Calculated properties

Crystal  Symmetry  Theory  Mean electron mass [electron masses]
Mg4SbAs7  No. 1  DFT-PBEsol  0.45
CsRb3HFBr2  No. 6  DFT-PBEsol  0.69
Ag2SbOF5  No. 44  SG4  0.54
Na2PdS2  No. 36  DFT (LDA)  0.65